PBEsol gives the (151) surface of YSn2 [Cmcm] a surface energy γ of 1.03 J m-2. r2SCAN predicts that the (010) facet of La4Ge3Sb [Cmmm] has a surface energy γ of 0.65 J m-2. r2SCAN predicts that the (10-1) facet of ScNb3O9 [P2_1/m] has a surface energy γ of 0.53 J m-2. r²SCAN+rVV10 predicts that the (101) facet of Ga2TeSe2 [I4_1md] (remark: may be polar) has a surface energy γ of 0.60 J m-2. r2SCAN gives the (311) surface of WPd7 [Fm-3m] a surface energy γ of 1.81 J m-2. r2SCAN predicts that the (106) facet of ZnInGeAs3 [I-42d] has a surface energy γ of 0.66 J m-2. r2SCAN predicts that the (10-10) facet of W6Mo [R-3] has a surface energy γ of 3.64 J m-2. r2SCAN gives the (001) surface of Hf4AlN2 [Cmcm] a surface energy γ of 2.05 J m-2.